Computed values

Calculations on the reaction Hf* + 4 F* + TMEDA(g) → Hf vacancy + HfF4(TMEDA)(g) (TMEDA = tetramethylethylenediamine) at a top Hf atom (originally bonded to 6 F; already out on the surface, 6.3 Å from its lattice site) on fluorinated monoclinic HfO2(-111), with 18.3 F per nm² (in a rebuilt form of the surface, 1.31 nm² cell) with rev-vdW-DF2//r2SCAN+rVV10 (remark: not checked against measurements; the surface has many rebuilt forms, and lower ones may exist; the surface is metastable, as it has a lower form) yield an energy of the overall reaction per atom removed of 0.17 eV.
Calculations on the B_i-H_i defect pair in Mo in Im-3m (108-site supercell, B–H distance 3.88 Å, no shared host neighbors, B coordinated by 6 Mo and H by 4 Mo) with r²SCAN yield a V_rel(pair) − ΣV_rel(isolated defects) of -0.1 Å3, a maximum host-atom displacement of 0.41 Å, a Bader charge on B of -1.00 e, a minimum B-Mo distance of 1.99 Å, a Bader charge on H of -0.52 e and a minimum H-Mo distance of 1.84 Å.
Calculations on an In atom (bonded to 5 O at 2.06 to 2.46 Å) in non-crystalline In–Ga–Zn oxide with [In]:[Ga]:[Zn] = 3:2:1 (pristine, quenched model 8) with r²SCAN (remark: such values missed their lab check, which had only other elements; a learned potential made the glass) yield a ¹¹⁵In quadrupolar coupling constant C_Q of -292 MHz and an electric-field-gradient (EFG) asymmetry η of 0.81.
With HSE06 ΔSCF on r2SCAN+rVV10 geometries, we obtain for a Si atom (in C4H13N2Si; bonded to H and 2 N, and to O of the surface) of reacted SiH(NMe2)3 (split into C4H13N2Si (on Hf and O) and C2H6N (on Hf)) on bare monoclinic HfO2(001) (coverage 0.95 per nm²) (remark: not checked against measurements; the surface is metastable, as it has a lower form; other products may be lower) a Si 2p3/2 core-level shift relative to Si bonded to H and 3 N in gas-phase SiH(NMe2)3 of 0.58 eV.
With r2SCAN+rVV10, we obtain for the reaction Fe(CH3)2* + F* → Fe vacancy + FeF(CH3)2(g) at a top Fe atom (originally bonded to 5 F) on FeF3(01-12) at its fivefold site (1.33 nm² cell) (remark: not checked against measurements; a state may be metastable; its electronic state is in doubt) an energy required for desorption of the etch product of 3.90 eV.
Calculations on Mnᵢ-Au_{Si} in diamond cubic Si in Fd-3m (charge -1, spin 5/2, about C3v symmetry, nucleus: Si with 4 Si at 2.32 to 2.44 Å and 1 Mn at 2.50 Å, 2.5 Å from the atom with the most spin, mean of 3 alike) with PBEsol on HSE06 geometries (remark: not a gapped ground state in this method; sensitive to the k-mesh; the isotropic part lacks core polarization) yield an isotropic ²⁹Si hyperfine parameter A_iso of 2.19 MHz and a ²⁹Si anisotropic HFCC A_aniso (A∥ = A_iso + 2A_aniso) of 1.32 MHz.
Calculations on the band of the Hf-O stretch of OH bonded to Hf (mixed with the bend of OH bonded to Hf; the 2nd highest in wavenumber of 3 such; one mode per cell) at the reacting site before the step Hf-O-H* + ZnEt2 → Hf-O-ZnEt* + C2H6 (earlier: HfCl4 binds at O-H and loses Cl as HCl, then H2O replaces the grafted group's Cl with OH, releasing HCl (three times)) on hydroxylated α-cristobalite SiO₂(101) (single silanols, 4.9 OH/nm²) (in-plane cell area of 1.6 nm²) with rev-vdW-DF2 (remark: such values missed their lab check in r2SCAN+rVV10; less sure, as it couples to atoms that were held) yield a harmonic wavenumber of 609 cm⁻¹.
With HISS, we obtain for B on Si's site in Si2N2O in Cmc21 (net spin 2 μB at charge +1 and 1 μB at charge 0) (remark: such values missed their lab check) a structural relaxation energy of the q = +1 state from the atomic positions of the q = 0 state of 1.10 eV, a SHR in charge state +1, from the geometry of charge state 0 of 14, an effective phonon energy ħΩ in charge state +1, along the +1/0 configuration coordinate of 72 meV, a structural relaxation energy of the q = 0 state from the atomic positions of the q = +1 state of 1.21 eV, a SHR in charge state 0, from the geometry of charge state +1 of 14 and an effective phonon energy ħΩ in charge state 0, along the +1/0 configuration coordinate of 81 meV.
Calculations on adsorbed H₂ on IrAl(110) (mixed Al/Ir termination, H precoverage 11.7 nm⁻²) (in-plane cell area 1.02 nm²) with RPBE//rev-vdW-DF2 (remark: the same calculation in rev-vdW-DF2 missed its lab check on clean surfaces) yield a ΔE_ads (negative for stable adsorption) of 0.01 eV.
Calculations on the reaction Ge-H* + SiH2(NEt2)2 → Ge-NEt2* + SiH3(NEt2) (ligand's swap with surface hydrogen) on Ge(100)-(2×1), with one H on each dimer atom (1.28 nm² cell) with rev-vdW-DF2//r2SCAN+rVV10 (remark: not checked against measurements; a lower path may exist) yield an Ea (relative to the adsorbed state) of 1.38 eV, a transition state energy with respect to the isolated reactants of 0.80 eV, a reverse barrier from the adsorbed products of 0.76 eV and a max(Ej − Ei) over all states i and later states j of the reaction path, including the desorbed state of 1.38 eV.
With RPBE//rev-vdW-DF2, we obtain for the reaction CH3C* → CH2C* + H* on Al-terminated NiAl(100) (remark: not checked against measurements) a reaction energy E_rxn, non-interacting separate adsorbates of 0.30 eV.
Calculations on the Si–N bond-breaking reaction between HF and Si(OH)₃-NHSiH₃ (silicon nitride in the cluster approximation) under aqueous conditions (4 additional explicit water molecules, 1 M etchant, associative mechanism) with ωB97M-V/C-PCM//B3LYP-D4 (remark: this method missed its lab check) yield a Gibbs free energy of the reactant complex relative to the separated reactants at 25 °C of 20.3 kJ mol⁻¹, an activation free energy from the separated reactants to the first transition state (Si–F bond formation) at 25 °C of 53.4 kJ mol⁻¹, a ΔG(INT) vs. separated reactants (adduct, 25 °C) of -7.5 kJ mol⁻¹, a Gibbs energy at 25 °C of the second transition state, where the silicon–nitrogen bond breaks, referenced to infinitely separated reactants of 1.2 kJ mol⁻¹ and a G(product complex) − G(separated reactants) at 25 °C of -35.5 kJ mol⁻¹.
With HSE, we obtain for an O vacancy with added N near the interface of Al2O3 on Al0.25Ga0.75N(0001) (1.1 Å into the amorphous Al2O3 from interface 2, the N face, (000-1), of Al0.25Ga0.75N against Al2O3) (remark: one site in one model; shallow levels aren't counted) a lowest-energy charge state with the Fermi level at the Al₀.₂₅Ga₀.₇₅N valence band edge of 1 e and a stable charge state for the Fermi level at the Al₀.₂₅Ga₀.₇₅N conduction band minimum of -1 e.
With CCSD(T) with measured sublimation enthalpies and rev-vdW-DF2's formation energy of the solid, we obtain for the reaction 6 Al(CH3)3(g) + 1/2 [ScBr3]2(g) → Al3Sc(s) + 3 AlBr(g) + 18 CH3(g) a ΔH(298 K) of reaction of 35.28 eV.
Calculations on O interstitial defect in amorphous InGaZnO₄, cooling rate = 270 K/ps (site where it relaxes to a peroxide ion at charge 0, O bonded to In (2.15 Å), In (2.21 Å), Zn (2.36 Å) and its partner O to Zn (1.99 Å), Zn (2.12 Å)) with DD-PBE0 (remark: a learned potential made the glass; not checked against measurements, and a related check on crystals missed; one site in one model) yield a (−2/0) transition level below the conduction band of 1.31 eV and a (−2/0) transition level above the valence band of 2.19 eV.
With r²SCAN, we obtain for a Zn atom (bonded to 4 O; 3.95 Å from the defect) at interstitial H (charge -1; as a hydroxyl; nearest metals Zn at 2.4 Å, Zn at 2.5 Å, Ga at 2.5 Å, In at 2.8 Å and Ga at 3.0 Å) in non-crystalline In–Ga–Zn oxide with [In]:[Ga]:[Zn] = 2:1:3 (remark: not checked against measurements; a learned potential made the glass; metals trap two of the electrons, and in HSE06 such forms are almost never as stable as charge +1; includes a lasting rearrangement of the glass; without the cell's charged background, about 0.2 eV higher per unit of positive charge; with the core hole its sign may differ) a Zn 1s binding energy shift without final-state effects, relative to the Zn average in the defect-free film of 0.21 eV and an initial-state contribution to the Zn 1s binding energy shift, referenced to the same atom with no defect present of -0.06 eV.